r2SCANh gives cubic Bi1 Cs1 K1 Rb1 [F-43m] a calculated E_g^dir of 1.266 eV.
r2SCAN+rVV10 gives tetragonal Ca1 N4 Si2 Zn1 [I-4] a calculated E_g^dir of 3.505 eV.